First-principles data

Bi3SbTe6 in P2_1/m, conduction-band electrons / r2SCAN+SOC (remark: The undoped crystal's own electrons and holes change the coefficient by 10 μV/K or more up to 10¹⁹ per cm³ at 600 K and up to 10²⁰ at 900 K, and the second set's often at heavier doping and lower temperature too. Those values hang on the gap, and on giving electrons and holes the same relaxation time. r2SCAN usually makes a gap too narrow. HSE06 gives these bands a gap of 0.48 eV) / Seebeck coefficient (1e+18 cm⁻³ doping, 300 K): -507 μV/K / Seebeck coefficient (1e+19 cm⁻³ doping, 300 K): -312 μV/K / Seebeck coefficient (1e+20 cm⁻³ doping, 300 K): -127 μV/K / Seebeck coefficient (1e+21 cm⁻³ doping, 300 K): -26 μV/K
CuSi2P3 in Imm2, conduction-band electrons / HSE06+SOC / Seebeck coefficient (1e+18 cm⁻³ doping, 300 K): -450 μV/K / Seebeck coefficient (1e+19 cm⁻³ doping, 300 K): -268 μV/K / Seebeck coefficient (1e+20 cm⁻³ doping, 300 K): -101 μV/K / Seebeck coefficient (1e+21 cm⁻³ doping, 300 K): -42 μV/K